{"compound": "hydroxylated monoclinic ZrO2(-111), with 4.5 bridging OH per nm²", "system": "surface Zr atom (bonded to 6 O, and to O of the adsorbate; 1.6 Å below the adsorbate-free surface's top heavy atom) beside reacted MeSO3H (split into CH3O3S (on Zr) and H (on O)), coverage 0.75 per nm²", "method": "r2SCAN ΔSCF on r2SCAN+rVV10 geometries", "remark": "its lab check passed, but had no case like this; other products may be lower; less sure for a transition metal in a compound", "core-level Zr 3d5/2 binding-energy shift (relative to the substrate's own line) [eV]": -0.23, "initial-state part of the Zr 3d5/2 shift (relative to the substrate's own line) [eV]": -0.35, "final-state (screening) part of the Zr 3d5/2 shift (relative to the substrate's own line) [eV]": 0.12}
{"compound": "α-cristobalite SiO2(101) with 4.9 single silanols per nm²", "system": "Zr atom (in C4H13N2OZr; bonded to 2 N and O, and to 2 O of the surface) of the adsorbed product of the step O-Zr(NMe2)3* + H2O → O-Zr(NMe2)2(OH)* + HNMe2 (earlier: Zr(NMe2)4 binds at O-H and loses NMe2 as HNMe2), coverage 0.61 per nm²", "method": "r2SCAN ΔSCF on r2SCAN+rVV10 geometries", "remark": "not checked against measurements; the product may have lower forms; less sure for a transition metal in a compound", "core-level Zr 3d5/2 binding-energy shift (relative to Zr bonded to 4 N in gaseous Zr(NMe2)4) [eV]": 1.82, "initial-state part of the Zr 3d5/2 shift (relative to Zr bonded to 4 N in gaseous Zr(NMe2)4) [eV]": 2.04, "final-state (screening) part of the Zr 3d5/2 shift (relative to Zr bonded to 4 N in gaseous Zr(NMe2)4) [eV]": -0.22}